formula; case; functional; remark; result
low-density a-InGaZnO4 (ρ = 5.53 g/cm³); "O atom (bonded to 1 In, 1 Ga and 1 Zn; 1.81 Å from the defect) at interstitial H (charge +1; as a hydroxyl; nearest metals In at 2.6 Å, In at 2.6 Å, Ga at 2.8 Å, Zn at 3.1 Å and In at 3.1 Å)"; r2SCAN; "such values missed their lab check; a learned potential made the glass; includes a lasting rearrangement of the glass"; "¹⁷O C_Q -4.70 MHz; EFG asymmetry parameter η 0.46"
(101)-oriented α-cristobalite SiO2 with a single-silanol surface concentration of 4.9 × 10¹⁴ cm⁻²; "O atom (in Cl3H2HfO3Si; bonded to H and Hf; accepting an H bond from O; one of 2 alike) of the adsorbed product of the step Hf-O-H* + SiCl4 → Hf-O-SiCl3* + HCl (earlier: HfCl4 binds at O-H and loses Cl as HCl, then H2O replaces the grafted group's Cl with OH, releasing HCl (three times)), surface coverage 0.61 nm⁻²"; PBEsol ΔSCF on r²SCAN+rVV10 geometries; "not checked against measurements; the product may have lower forms"; O 1s chemical shift referenced to the oxygen atom bonded to 2 H in the free H2O molecule -1.99 eV